Calculated properties

[hybrid DFT (HSE06)] orthorhombic GeSe, Nb_Ge defect: zero phonon line (electron capture at charge +1) = 0.89 eV, relaxation energy (electron capture at charge +1) = 0.60 eV, mean phonon energy (electron capture at charge +1) = 11 meV, lower bound on the Huang Rhys factor (electron capture at charge +1) = 56.1, classical barrier to nonradiative capture (electron capture at charge +1) = 0.04 eV
[harmonic transition-state theory on rev-vdW-DF2] the reaction Ni(tmeda)Cl2* → NiCl2* + tmeda* on Al/Ni-terminated NiAl(110) precovered with 3.0 CH3CH(CH2)CH3 per nm², 1.64 nm² cell, tmeda: tetramethylethylenediamine (remark: this method missed its lab check on clean surfaces' barriers; the path may rise further; any barrier to entering the layer is left out; only an estimate, as no saddle converged; may be too fast, as any rise to the separated fragments isn't counted): log10 of the reaction probability per collision from the gas (300 °C, if the layer doesn't block it) = -0.2
[HISS] α-Al2O3 (space group R-3c), Tc on Al's site, net spin 1 μB at charge -1 and 0 μB at charge -2 (remark: a lower electronic state was found; such values missed their lab check): vertical emission energy if radiative (electron capture at charge -1) = 0.57 eV, vertical photoionization energy (electron release from charge -2) = 3.13 eV, vertical emission energy if radiative (hole capture at charge -2) = 6.31 eV, vertical photoionization energy (hole release from charge -1) = 8.87 eV
[G0W0@ωB97X-D3(BJ)//ωB97X-D3(BJ)] gaseous Ga(CH2Ph)Cl2, name: (benzyl)dichlorogallium (remark: not checked against measurements): binding energy of occupied level 8 (counted from the highest, with levels of like energy grouped) = 12.8 eV, binding energy of occupied level 9 (counted from the highest, with levels of like energy grouped) = 13.3 eV, binding energy of occupied level 10 (counted from the highest, with levels of like energy grouped) = 14.1 eV, binding energy of occupied level 11 (counted from the highest, with levels of like energy grouped) = 14.4 eV, binding energy of occupied level 12 (counted from the highest, with levels of like energy grouped) = 14.7 eV, binding energy of occupied level 13 (counted from the highest, with levels of like energy grouped) = 15.6 eV
[PBEsol ΔSCF on r2SCAN geometries] quartz (SiO2) (space group P3221), (Cu_i–Ge_Si) defect complex, charge +1, atom: Cu with 2 O at 1.92 Å, part of the defect (remark: such values missed their lab check, which had only other elements): core-level Cu 2p binding-energy shift (relative to interstitial Cu at charge +1) = -0.12 eV
[rev-vdW-DF2] CH3O on acac-precovered Rh(211) (1.7 acac/nm²), 1.78 nm² cell, acac: acetylacetonate (remark: this method missed its lab check on clean surfaces; the clean surface's cell may differ in width): change in adsorption energy from the clean surface (positive if weaker) = 0.00 eV
[optB88-vdW//rev-vdW-DF2] CH3OH adsorbed on Mo/Si-terminated tetragonal MoSi2(110) (remark: the same calculation in rev-vdW-DF2 missed its lab check on binding energies): harmonic free energy of adsorption at 10 Pa (200 °C) = 0.30 eV, harmonic free energy of adsorption at 10 Pa (300 °C) = 0.53 eV, harmonic free energy of adsorption at 10 Pa (400 °C) = 0.76 eV
[harmonic transition-state theory on r2SCAN+rVV10//rev-vdW-DF2] elementary step AlH(CH3)2* → AlH(CH3)* + CH3* over the Al termination of Al3Ta(110) in the presence of preadsorbed iodine (5.7 atoms/nm²), cell cross-section 1.4 nm^2 (remark: the same calculation in rev-vdW-DF2 missed its lab check on clean surfaces' barriers; an adsorbed state may be short-lived; the layer rearranges into a higher form than its reference, and a lower one may exist; only an estimate, as no saddle converged; further bonds break past the saddle): log10 of the forward rate constant in s⁻¹ (200 °C) = 8.8, log10 of the forward rate constant in s⁻¹ (300 °C) = 9.2, log10 of the forward rate constant in s⁻¹ (400 °C) = 9.5
[LDA on r2SCAN+rVV10 geometries] isolated slab with 8 metal-atom layers built from bulk P42/nmc HfO2 in the (112) orientation, indexed with a = 3.6 Å, b = 3.6 Å, c = 5.2 Å, coverage of 1 H2O per 36 Å² on each surface (remark: not checked against measurements; it may have no barrier to the lower form; sensitive to the arrangement of H; only metastable): magnitude of the difference between its faces' vacuum levels = 0.00 eV
[HSE06-D3(BJ)//r2SCAN+rVV10] amorphous Si2N2O with NH2, OH and NH surface densities of 1.7, 3.4 and 3.4 nm⁻², respectively, etch step (*NH)(*O)SiF2 + HF(g) + HF(g) → (*NH)SiF3 + *OH + HF(g) (HF breaking the Si-O back bond, with a second HF as the proton's relay; once the site has reacted with 1 HF), Si centre, initial d(Si–F) = 1.58, 1.60 Å, d(Si–O) = 1.62 Å, d(Si–N) = 1.68 Å, breaking the bond initially 1.62 Å long, 1.18 nm² cell (remark: not checked against measurements; a proton is already shared or passed in the adsorbed state; one patch of a glass that a learned potential made; one site of one small amorphous model; the surface is metastable, as it has a lower form): co-adsorption energy of both molecules before reaction (negative if bound) = -1.62 eV
[BEEF-vdW on rescaled rev-vdW-DF2 geometries] layer of atomic N on the ferromagnetic Ni(111) surface, N at a coverage of 4.2 × 10¹⁸ atoms m⁻² (remark: the same calculation in rev-vdW-DF2 missed its lab check on pure metals): mean adsorption energy per N atom (N taken from gaseous NH3 minus 3/2 H2, negative if exothermic) = 0.85 eV
[LAK with a full core hole on r2SCAN geometries] low-density a-InGaZnO4 (ρ = 5.53 g/cm³), O atom (neighbours Zn at 1.89 Å (which has 4 O), In at 2.06 Å (6 O), In at 2.11 Å (6 O)), defect-free quenched configuration #8, spectral broadening 1 eV, measured ZnO peak used as the energy calibration standard (remark: such values missed their lab check; a learned potential made the glass): onset of the O K-edge absorption (where the cross-section reaches 0.25 Mb) = 531.63 eV, centroid of the O K-edge absorption (over 528 to 548 eV) = 538.26 eV, peak energy of the O K-edge absorption (1st of 2 peaks) = 534.0 eV, peak energy of the O K-edge absorption (2nd of 2 peaks) = 538.0 eV
[hybrid DFT (HSE06)] wurtzite ZnO, (S_O–Cu_Zn) defect complex, charge 0, spin 1/2, about Cs symmetry, nucleus: O with 3 Zn at 1.94 Å and 1 Cu at 2.12 Å, 2.12 Å from the atom with the most spin: quadrupole coupling eQVzz/h of ¹⁷O = 1.88 MHz, field-gradient asymmetry η = 0.40, net spin on the atom (in its Voronoi cell) = 0.003 electrons, net p spin on the atom (in its PAW sphere) = 0.004 electrons
[PW6B95-D3(BJ)//ωB97X-D3(BJ)] reactant complex of the gas-phase ligand exchange Ni(CH2CHCH2)Cp + Ga(CH3)3 → Ni(CH3)Cp + Ga(CH2CHCH2)(CH3)2, S = 0 (remark: not checked against measurements): enthalpy at 298 K relative to the separated reactants = -28.6 kJ/mol
[PBEsol on r2SCAN geometries] TaB2 (space group P6/mmm), Ru diffusion via vacancies, substitutional on the Ta site, paired with V_Ta (remark: the same calculation in r2SCAN missed its lab check): activation energy of diffusion at a fixed vacancy concentration = 5.04 eV
[PW6B95-D3(BJ)//ωB97X-D3(BJ)] gas-phase ligand-exchange reaction VOCl3 + SiH(CH3)3 → VH(O)Cl2 + SiCl(CH3)3 (remark: not checked against measurements): activation enthalpy at 298 K (from separated reactants, singlet path) = 67.0 kJ/mol